DFT results

F-modified hydroxylated m-HfO2(-111) (2.3 terminal + 2.3 bridging OH/nm², 3.1 OH/nm² replaced by F), recoil ejection of F from the surface, kick along the outward normal to the F atom, which has 2 F-Hf bonds to the surface and lies 1.11 Å below the highest atom, 1.31 nm² cell at 0 K
functional: r²SCAN+rVV10 on r²SCAN geometries
remark: not checked against measurements
E_removal (neutral F to infinite separation, unrelaxed): 7.51 eV

Si(110) with an on-top H monolayer (one per top Si) plus an additional 2.4 HCl per nm², recoil ejection of H from the surface, kick along the outward normal to the H atom, which has 1 H-Si bond to the surface and is outermost, 1.25 nm² cell at 0 K
functional: HSE06 on r²SCAN geometries
remark: the same calculation in r2SCAN missed its lab check on differences between elements' cohesive energies
E_removal (neutral H to infinite separation, unrelaxed): 3.71 eV